Calculated properties

crystal  symmetry  case  method  remark  result
ZrTe₂  #164  -  vdW-DF2  without LO-TO splitting  highest Γ-point phonon frequency 184 cm-1
InAl2GaPAs3  Pm  +1.5% biaxial strain in the (001) plane  DFT (PBEsol)  -  volume 23.8 Å3/atom
WIrO₄  #113  -  DFT (PBEsol)  -  electronic DOS in a window of about ±0.4 eV centered on the Fermi energy 0.458 states/eV per atom
NiCu₃  #166  -  CHGNet 0.3.0 (machine-learned potential)  -  volume 11.5 Å3/atom